Simulation summary

Boltzmann equation in the hybrid HSE06 gives rhombohedral NaAgZn4Sc2O8 (No. 166) (temperature: 300) a mean lattice thermal conductivity at 300 K by the Boltzmann equation in HSE06 of 13.15 W/(m K), a lattice thermal conductivity in its worst direction at 300 K by the Boltzmann equation in HSE06 of 5.23 W/(m K), a ratio of the best direction's lattice thermal conductivity to the worst's at 300 K by the Boltzmann equation in HSE06 of 3.28, a mean width of the phonons, as a share of their frequency, at 300 K by the Boltzmann equation in HSE06 of 1.53 % and a share of the lattice thermal conductivity that is tunnelling between modes at 300 K by the Boltzmann equation in HSE06 of 2.09 %.
phonons alone in r2SCAN, at 300 K predicts that orthorhombic Li4B3C5 (No. 35) has a mean free path of electrons at 300 K in r2SCAN of 33.1 nm.